Simulation summary

Within RPA@PBEsol, Mn2FeZn in P4/mmm (remark: doubtful: it includes the strain energy of another functional's geometry) is found to have a formation energy of 0.10 eV atom⁻¹. Within LDA, HfTi4VN6 in P3m1 (remark: doubtful: it includes the strain energy of another functional's geometry) is found to have a formation energy of -2.03 eV atom⁻¹.